OH-terminated m-HfO<sub>2</sub>(001) (7.6 bridging OH nm⁻²), C atom (bonded to H and 2 C; one of 3 alike) of intact adsorbed pyridine, 0.95 nm⁻² coverage / HSE06 ΔSCF on r²SCAN+rVV10 geometries (remark: not checked against measurements) / core-level C 1s binding-energy shift (relative to C bonded to H and 2 C in gaseous pyridine, a mean over 3 such atoms): -0.07 eV
hydroxylated α-cristobalite SiO<sub>2</sub>(101) (single silanols, 4.9 OH/nm²), C atom (in C8H19HfN2O2; bonded to 2 O and C) of the adsorbed product of the step O-Hf(NEtMe)3* + AcOH → O-Hf(NEtMe)2(OAc)* + HNEtMe (earlier: Hf(NEtMe)4 binds at O-H and loses NEtMe as HNEtMe), 0.61 nm⁻² coverage / HSE06 ΔSCF on r²SCAN+rVV10 geometries (remark: not checked against measurements; the product may have lower forms; less sure, as electrons probably drifted into a level that the hole pulls down) / core-level C 1s binding-energy shift (relative to C bonded to 2 O and C in gaseous AcOH): -1.05 eV